[r2SCAN] Th2TlH4 (I4/mcm): ε′(633 nm) = -0.85, imaginary part of the dielectric constant at a wavelength of 633 nm = 22
[r2SCAN] Sr2CoCuN (P4/mmm): ε′(633 nm) = 2.0, imaginary part of the dielectric constant at a wavelength of 633 nm = 12